CuRh$_{2}$Se$_{4}$ [Fd$\bar{3}$m, No. 227] | r2SCAN | magnetic moment per atom 0.00 μB/atom
LiCa$_{6}$Ni$_{3}$O$_{12}$ [C2, No. 5] | r2SCAN | magnetic moment per atom 0.05 μB/atom
K3TaSe5 [P21] | rev-vdW-DF2 | magnetic moment per atom 0.00 μB/atom
Mo$_{4}$As$_{3}$ [C2/m, No. 12] | r2SCAN | magnetic moment per atom 0.00 μB/atom
FeScSb$_{2}$O$_{6}$ [P2$_{1}$/c, No. 14] | r2SCAN+U+rVV10 | magnetic moment per atom 0.00 μB/atom
LuScV$_{2}$Ge$_{2}$ [I4mm, No. 107] | r2SCAN | magnetic moment per atom 0.00 μB/atom
Cr$_{3}$Be$_{3}$C [Fd$\bar{3}$m, No. 227] | PBEsol | magnetic moment per atom 0.00 μB/atom
CrRuSbO7 [Cmcm] | r2SCAN+U+rVV10 | magnetic moment per atom 0.00 μB/atom
PtSn$_{3}$O$_{5}$ [P2$_{1}$/c, No. 14] | r2SCAN+rVV10 | magnetic moment per atom 0.00 μB/atom
MoRh$_{2}$ [Cmcm, No. 63] | r2SCAN | magnetic moment per atom 0.00 μB/atom
Co$_{2}$Al$_{2}$Si [P$\bar{3}$m1, No. 164] | r2SCAN | magnetic moment per atom 0.00 μB/atom
K$_{2}$Nb$_{4}$O$_{11}$ [P1, No. 1] | PBEsol | magnetic moment per atom 0.00 μB/atom
LiIO3 [P63] | r2SCAN | magnetic moment per atom 0.00 μB/atom
Ga$_{2}$GeTe$_{4}$ [Cm, No. 8] | r2SCAN+rVV10 | magnetic moment per atom 0.00 μB/atom
NiTiSiO$_{5}$ [Pnma, No. 62] | r2SCAN+U | magnetic moment per atom 0.00 μB/atom
LaMnNi$_{2}$ [P6$_{3}$/mmc, No. 194] | r2SCAN | magnetic moment per atom 0.00 μB/atom
Sb$_{2}$O$_{5}$ [C2/c, No. 15] | r2SCAN+rVV10 | magnetic moment per atom 0.00 μB/atom
MgCo$_{2}$Be$_{8}$Si [R3m, No. 160] | r2SCAN | magnetic moment per atom 0.00 μB/atom
LaMnRhO$_{4}$ [P$\bar{1}$, No. 2] | r2SCAN+U (remark: the magnetic order is undecided) | magnetic moment per atom 0.56 μB/atom
Ga$_{5}$TiO$_{4}$ [P$\bar{3}$m1, No. 164] | r2SCAN (remark: the magnetic order is undecided) | magnetic moment per atom 0.00 μB/atom
BaMnSc2S5 [Pbam] | r2SCAN | magnetic moment per atom 0.00 μB/atom
Sr5V3O12F [P63/m] | HSE06 | magnetic moment per atom 0.00 μB/atom
Sr$_{15}$Ni$_{5}$O$_{24}$ [Pmmm, No. 47] | r2SCAN (remark: the magnetic order is undecided) | magnetic moment per atom 0.06 μB/atom
Ca2Nd2Cu3O8 [I4/mmm] | r2SCAN (remark: 4f moments left out) | magnetic moment per atom 0.00 μB/atom